Calculated properties

Calculations on orthorhombic InAlSc₄N₆ (Pmmn, #59) with PBE yield a formation energy of -1.33 eV per atom. With r²SCAN, we obtain for PuNi3-type Fe₃Th (R-3m, #166) a formation energy of 0.05 eV per atom. When LaAlO3 (R-3c) is measured, the formation enthalpy is -1801.6 kJ/mol (perovskite, 298 K). Calculations on rhombohedral perovskite lanthanum aluminium oxide with r2SCAN+D4 yield a formation energy of -3.68 eV per atom. With r²SCAN, we obtain for MoGeSi (I4mm) (remark: doubtful: it includes the strain energy of another functional's geometry) a formation energy of -0.26 eV per atom. Calculations on rhombohedral PbK₂P₃ (R-3m, #166) with r2SCAN+rVV10 (remark: doubtful: it includes the strain energy of another functional's geometry) yield a formation energy of -0.02 eV per atom. With MACE-MPA-0 (machine-learned potential), we obtain for orthorhombic ZrHfAl₄O₁₀ (Amm2, #38) a formation energy of -3.28 eV per atom. With PET-OMat-S (machine-learned potential), we obtain for monoclinic Cd₃STe₂ (Cm, #8) a formation energy of -0.49 eV per atom. Experiment gives Nb2O5 (phase not stated) a formation enthalpy of -454 kcal/mol (298 K). With LAK, we obtain for monoclinic Nb₂O₅ (diniobium pentoxide) (Cm, #8) (remark: doubtful: it includes the strain energy of another functional's geometry) a formation energy of -2.96 eV per atom. Calculations on orthorhombic GaAgBr₄ (Cmcm, #63) with MACE-MPA-0+D3(BJ) (machine-learned potential) yield a formation energy of -0.89 eV per atom. Calculations on Sn5SeTe4 (R-3m) with PBEsol yield a formation energy of -0.32 eV per atom. With PBE+D3(BJ), we obtain for a 2D form of monoclinic BiLiCl₄ (C2/m, #12) (1 layer thick) a formation energy of -1.32 eV per atom. With PBEsol, we obtain for cubic NbTiSrBaO₆ (F-43m, #216) a formation energy of -3.10 eV per atom. Calculations on tetragonal SnHf₂SiO₈ (I-4m2, #119) with MACE-MPA-0+D3(BJ) (machine-learned potential) yield a formation energy of -2.98 eV per atom. Calculations on a 2D form of trigonal ZnI₂O₆ (P3, #143) (1 layer thick) with PBEsol+D3 (remark: doubtful: it includes the strain energy of another functional's geometry) yield a formation energy of -0.43 eV per atom. With LDA, we obtain for a 2D form of rhombohedral YKF₂I₂ (R3m, #160) (1 layer thick) a formation energy of -2.57 eV per atom. Calculations on orthorhombic SnSi₂Ge₃ (Imm2, #44) with PBE (remark: doubtful: it includes the strain energy of another functional's geometry) yield a formation energy of 0.07 eV per atom. With r²SCAN, we obtain for tetragonal Ag₃Cu₅ (I4/mmm, #139) a formation energy of 0.13 eV per atom. Calculations on tetragonal HfGeSi₂O₈ (I-4m2, #119) with PBE yield a formation energy of -2.43 eV per atom. Calculations on a 2D form of monoclinic ZrHfS₄ (P2/m, #10) (1 layer thick) with LDA (remark: doubtful: it includes the strain energy of another functional's geometry) yield a formation energy of -1.64 eV per atom. With PBE+rVV10L, we obtain for monoclinic Sn₂Ge₆TeSSe₆ (Cm, #8) (remark: doubtful: it includes the strain energy of another functional's geometry) a formation energy of -0.28 eV per atom. With PBE+D3(BJ), we obtain for a 2D form of monoclinic Mo₂W₂S₅Se₃ (Cm, #8) (1 layer thick) a formation energy of -0.74 eV per atom. Calculations on Pd4Si3Ge (Pm) with AM05 (remark: doubtful: it includes the strain energy of another functional's geometry) yield a formation energy of -0.56 eV per atom. Calculations on trigonal Cd₆Se₅S (P31m, #157) with PBEsol yield a formation energy of -0.58 eV per atom. With PBE, we obtain for tetragonal NiCo₂Si₆ (I4/mmm, #139) a formation energy of -0.46 eV per atom. With PET-MAD-S 1.6+D3(BJ) (machine-learned potential), we obtain for monoclinic Sn₂GeSi₃N₈ (Pm, #6) a formation energy of -0.53 eV per atom. Calculations on a 2D form of monoclinic Sn₂ZrS₆ (C2/m, #12) (1 layer thick) with rev-vdW-DF2 yield a formation energy of -0.80 eV per atom. With PBE, we obtain for tetragonal Ga₄Sr (I4/mmm, #139) a formation energy of -0.41 eV per atom. With LDA, we obtain for a 2D form of monoclinic Bi₂Sb₄Se₆Te₃ (C2/m, #12) (1 layer thick) a formation energy of -0.14 eV per atom. Calculations on CsRb3Ga4S8 (C2) with WC (remark: doubtful: it includes the strain energy of another functional's geometry) yield a formation energy of -1.05 eV per atom. With SevenNet-0 (machine-learned potential), we obtain for orthorhombic Fe₂MoB₄ (Immm, #71) a formation energy of -0.45 eV per atom. In experiments on TiN (Fm-3m), the formation enthalpy is -338 kJ/mol (rock-salt (B1), 293 K). With PBEsol, we obtain for rock-salt titanium(III) nitride (Fm-3m, #225) (remark: doubtful: it includes the strain energy of another functional's geometry) a formation energy of -1.97 eV per atom. Experimentally, Sn4Au (η, Aea2) has a formation enthalpy of -38.7 kJ/mol (273 K). With PBEsol, we obtain for eta-Sn₄Au (Ccce, #68) a formation energy of -0.13 eV per atom.